DFT results

Within PBE0-D3(BJ)//ωB97X-D3(BJ), the gas-phase dissociative ionization e⁻ + Pt(C2H4)(CO)3 → Pt(C2H4)(CO)2⁺ + CO + 2 e⁻ (remark: not checked against measurements) is found to have an E_th (thermochemical, 0 K) of 8.72 eV.

the gas-phase dissociative electron attachment e⁻ + GeH3Ph → GeH3 + Ph⁻ was studied in r2SCAN-D4//ωB97X-D3(BJ) (remark: not checked against measurements), where its E_th (thermochemical, 0 K) equals 2.58 eV.

the gas-phase electron–Si(O)H collision process yielding the SiH⁺ fragment ion, a neutral O atom and 2 free electrons was studied in PBE0-D3(BJ)//ωB97X-D3(BJ) (remark: not checked against measurements), where its E_th (thermochemical, 0 K) equals 13.98 eV.

the gas-phase dissociative ionization e⁻ + TiF2(NH3) → TiF(NH3) + F⁺ + 2 e⁻ was studied in B2GP-PLYP-D3(BJ)//ωB97X-D3(BJ) (remark: not checked against measurements; a ground state's spin is unsure), where its E_th (thermochemical, 0 K) equals 24.09 eV.

the gas-phase dissociative ionization e⁻ + Cr(acac)2 → Cr(acac)⁺ + acac + 2 e⁻ (acac: acetylacetonato) was studied in r2SCAN-D4//ωB97X-D3(BJ) (remark: not checked against measurements), where its E_th (thermochemical, 0 K) equals 10.92 eV.

the gas-phase ion-pair formation e⁻ + InCl(NH2) → In(NH2)⁺ + Cl⁻ + e⁻ was studied in ωB97M-V//ωB97X-D3(BJ) (remark: not checked against measurements), where its E_th (thermochemical, 0 K) equals 6.60 eV.

the gas-phase dissociative ionization e⁻ + Si(CH2SiMe3)F3 → Si(CH2SiMe3)F2⁺ (rearranged) + F + 2 e⁻ was studied in ωB97M-V//ωB97X-D3(BJ) (remark: not checked against measurements), where its E_th (thermochemical, 0 K) equals 12.44 eV.

the gas-phase ion-pair formation e⁻ + NiCp2 → NiCp⁺ + Cp⁻ + e⁻ was studied in r2SCAN-D4//ωB97X-D3(BJ) (remark: not checked against measurements), where its E_th (thermochemical, 0 K) equals 8.72 eV.

Within r2SCAN-D4//ωB97X-D3(BJ), the gas-phase dissociative electron attachment e⁻ + SiMe2(OMe)2 → SiMe(OMe)2⁻ + CH3 (remark: not checked against measurements) is found to have an E_th (thermochemical, 0 K) of 2.79 eV.

dissociative electron attachment to gas-phase Mo(OH)2 producing Mo(OH)⁻ and OH was studied in r2SCAN-D4//ωB97X-D3(BJ) (remark: not checked against measurements), where its E_th (thermochemical, 0 K) equals 3.70 eV.

Within CCSD(T)//ωB97X-D3(BJ), the gas-phase ion-pair formation e⁻ + SiH2Me → SiHMe⁺ + H⁻ + e⁻ (remark: not checked against measurements) is found to have an E_th (thermochemical, 0 K) of 10.53 eV.

Within ωB97M-V//ωB97X-D3(BJ), the gas-phase dissociative ionization e⁻ + AlCl(NEtMe) → Al(NEtMe)⁺ + Cl + 2 e⁻ (remark: not checked against measurements) is found to have an E_th (thermochemical, 0 K) of 10.81 eV.

Within r2SCAN-D4//ωB97X-D3(BJ), the gas-phase dissociative electron attachment e⁻ + SnH3(tBu) → SnH3 + tBu⁻ (remark: not checked against measurements) is found to have an E_th (thermochemical, 0 K) of 2.39 eV.

the gas-phase dissociative ionization e⁻ + BH3(thf) → BH2(thf)⁺ + H + 2 e⁻ (thf: tetrahydrofuran) was studied in CCSD(T)//ωB97X-D3(BJ) (remark: not checked against measurements), where its E_th (thermochemical, 0 K) equals 8.98 eV.

Within r2SCAN-D4//ωB97X-D3(BJ), the gas-phase dissociative ionization e⁻ + MoCpMe2 → MoCpMe⁺ + CH3 + 2 e⁻ (remark: not checked against measurements; a ground state's spin is unsure) is found to have an E_th (thermochemical, 0 K) of 8.30 eV.

Within CCSD(T)//ωB97X-D3(BJ), the SiH3⁺ + AsH + 2e⁻ fragmentation channel of gas-phase AsH(SiH3) under electron impact (remark: not checked against measurements) is found to have an E_th (thermochemical, 0 K) of 10.60 eV.